Calculated properties

| Compound | Space group | System | Functional | Remark | Result |
|---|---|---|---|---|---|
| bare Mo(110) slab | - | bis(tert-butylimido)bis(dimethylamido)molybdenum adsorbed on a full inhibitor layer of butanal (bound by butanal → C4H7O* + ½ H2; 5.9 per nm²), 1.54 nm² cell, gas at 10 Pa | transition-state theory on r2SCAN+rVV10 | not checked against measurements; with estimated vibrations | log10 of the equilibrium fractional coverage by the intact molecule, ignoring reactions (250 °C) -10.0 |
| the aqueous cleavage of the Si-O bond of Si(OSiH3)2Cl-OSiH3 (a cluster model of SiO2) by HF with H3O⁺ | - | 3 further explicit waters, etchant at 1 mol/L, its parts already together, associative path | LC-ωPBE-D3(BJ)/SMD//B3LYP-D4 | this method missed its lab check | Gibbs energy of the reactant complex relative to the separated reactants (25 °C) 42.6 kJ/mol; Gibbs energy of the first transition state relative to the separated reactants (Si-F forms and H transfer, 25 °C) 74.3 kJ/mol; Gibbs energy of the first intermediate relative to the separated reactants (adduct, 25 °C) 64.2 kJ/mol; Gibbs energy of the second intermediate relative to the separated reactants (adduct, 25 °C) 54.6 kJ/mol; Gibbs energy of the product complex relative to the separated reactants (25 °C) 33.4 kJ/mol |
| a-InGaZnO4 cooled at a rate of 3 × 10¹² K/s | - | Zn atom (bonded to 4 O; 3.41 Å from the defect) at interstitial H (charge -1; as H on metal; nearest metals Ga at 1.6 Å, Zn at 2.0 Å, Ga at 2.7 Å, Ga at 2.8 Å and Zn at 3.0 Å) | HSE06 on r2SCAN geometries | such values missed their lab check; a learned potential made the glass; usually not the lowest form at this charge; the sign means little, as η is near 1 | quadrupole coupling C_Q of ⁶⁷Zn -34.0 MHz |
| electron-induced heterolytic dissociation SbH2(SiH3) → SbH2⁻ + SiH3⁺ in the gas phase | - | - | CCSD(T)//ωB97X-D3(BJ) | not checked against measurements | thermochemical threshold energy at 0 K 9.17 eV |
| dissociative (e,2e) reaction of gas-phase HCOCl leading to neutral CHCl and the O⁺ ion | - | - | r2SCAN-D4//ωB97X-D3(BJ) | not checked against measurements; a ground state's spin is unsure | thermochemical threshold energy at 0 K 21.47 eV |
| TiCl4(ads) on clean Ni(100) | - | coverage 1.04 per nm², intact | r2SCAN+rVV10 | - | shortest bond from adsorbate Ti to surface Ni 2.04 Å; shortest bond from adsorbate Cl to surface Ni 2.34 Å; largest change in Ti-Cl bond length on adsorption 0.289 Å |
| amorphous In-Ga oxide (In:Ga = 3:1) | - | O atom (bonded to 2 In and 1 Ga at 1.83 to 2.16 Å) (the higher in coupling of 2 such), defect-free, quenched sample 4 | HSE06 on r2SCAN geometries | such values missed their lab check; a learned potential made the glass | quadrupole coupling C_Q of ¹⁷O 5.79 MHz |
| C | Fd-3m, cubic | coherent twin boundary with (111) as the twin plane, with 10×10²⁰ free holes per cm³ | DFT (r2SCAN) | - | expansion normal to the fault 0.028 Å |